DFT results

HSE06 predicts that LaAu2Ag2 (#139) has a formation enthalpy of -0.44 eV/atom.
HSE06 gives Ba2SrCaS4 (P2/m) (+2.25% uniaxial strain along [100], other dimensions held) (remark: without LO-TO splitting) a highest optical phonon frequency at Γ of 245 cm^-1.
MACE-MPA-0 (machine-learned potential) predicts that Eu2FeH6 (#225) (+1% biaxial strain in the (001) plane, other dimensions held) has a strain energy per atom of 1.085 meV per atom and an average in-plane stress (σxx + σyy)/2 (tensile > 0) of 1.616 GPa.
mBJ predicts that Ag2SnS2Te (#36) has a harmonic mean of the directional hole effective masses of 0.389 mₑ.
r2SCAN+rVV10 predicts that TiIr7 (#225) has a mean density of states in a window of roughly ±0.2 eV centred on EF of 0.583 states/eV per atom.
r2SCAN+rVV10 gives r-BN (R3m) (+1% uniaxial strain along [11-20]) a mean transverse strain ε_trans of -0.099 %.
PET-OMat-S (machine-learned potential) gives Cd3Mg3S2Se4 (#156) a c44 of 14.57 GPa, a Poisson's ratio (Voigt–Reuss–Hill average) of 0.347, a longitudinal wave velocity of the polycrystalline aggregate of 4.121 km/s, a transverse elastic wave velocity in the polycrystal of 1.996 km/s and a Debye temperature derived from elastic moduli of 222.2 K.
r2SCAN gives Sr4Sb2O (#107) (on the lattice of Sr4Bi2O) a low-frequency dielectric constant of 19.8.
SOGGA predicts that Ga5P3As2 (#119) has an average volume per atom of 20.9 Å3/atom.
PBEsol predicts that LaY4Cu (#123) (on the lattice of LaY4Ag) has a basal-plane ρe-ph at room temperature of 72.09 μΩ-cm, an e-ph resistivity at room temperature (I ∥ c) of 205.5 μΩ-cm, an electron-phonon coupling parameter of 0.801 and an electron MFP at room temperature of 1.593 nm.
SevenNet-l3i5 (machine-learned potential) gives CdRhF6 (#148) a lowest Γ-point phonon frequency excluding acoustic modes (imaginary reported as negative) of 109.0 cm^-1.
r2SCAN gives W2Al (#140) a mean density of states in a window of roughly ±0.4 eV centred on EF of 0.587 states/eV per atom.
WC gives BeCdSe2 (#115) (+0.5% biaxial strain in the (001) plane) an average volume per atom of 22.1 Å3/atom.
HSE06 gives WNbCN (#51) (remark: doubtful: it includes the strain energy of another functional's geometry) a formation enthalpy of -0.47 eV/atom.
PBEsol+SOC predicts that MnIr7 (#225) (remark: not the ground state) has a net spin moment of 0.31 Bohr magnetons per atom.
r2SCAN predicts that Pd10ZnHg (#12) has a formation enthalpy of -0.18 eV/atom.
LDA predicts that fluorite-type PtAl2 (remark: without LO-TO splitting) has a highest optical phonon frequency at Γ of 303 cm^-1.
r2SCAN predicts that Zr6CuAg (#200) has a mean density of states in a window of roughly ±0.2 eV centred on EF of 1.222 states/eV per atom.
HSE06 gives Pb2SiGe3 (#44) an average volume per atom of 28.0 Å3/atom.
HSE06 gives Ga4P3Sb (#38) an average volume per atom of 22.3 Å3/atom.
PBEsol gives Al2BP3 (P3m1) (at 3 GPa) a theoretical smallest valence-to-conduction band gap at the same k-point of 1.280 eV.
PBEsol gives In3Al2As4Sb (Imm2) (remark: without LO-TO splitting) a highest optical phonon frequency at Γ of 342 cm^-1.
optB86b-vdW gives Hf4RhZn (#123) a mean density of states in a window of roughly ±0.2 eV centred on EF of 0.616 states/eV per atom.
r2SCAN predicts that Ti2Pt3Ga (#123) has an average volume per atom of 15.5 Å3/atom.
SevenNet-l3i5 (machine-learned potential) predicts that Cd7S4TeSe2 (#8) has a lowest Γ-point phonon frequency excluding acoustic modes (imaginary reported as negative) of 26.28 cm^-1.
HSE06@PBE predicts that rock-salt CsF (#225) (+2.25% biaxial strain in the (001) plane) has a theoretical smallest valence-to-conduction band gap at the same k-point of 7.587 eV.
PBEsol gives MgSeO4 (Pmn21) a harmonic mean of the directional hole effective masses of 2.415 mₑ, a G_VRH of 39.73 GPa, an E_Hill of 100.0 GPa, a Poisson's ratio (Voigt–Reuss–Hill average) of 0.259 and a longitudinal wave velocity of the polycrystalline aggregate of 5.589 km/s.
r2SCAN predicts that MnCdCl2 (#12) has an average volume per atom of 27.3 Å3/atom.
PBEsol predicts that Cs2LiAlCl6 (#225) (at 0.5 GPa) has a theoretical smallest valence-to-conduction band gap at the same k-point of 3.974 eV.
r2SCAN gives Cd2SeTe (#160) (+1% uniaxial strain along [0001]) an average volume per atom of 32.1 Å3/atom.
WC predicts that InSH (#187) (on the lattice of LaSH) has a mean density of states in a window of roughly ±0.2 eV centred on EF of 0.461 states/eV per atom and a mean carrier speed at the Fermi energy of 4.792 10⁵ m/s.
HSE06+D3(BJ) gives Re2MoS5Te (Cm) a formation enthalpy of -0.57 eV/atom.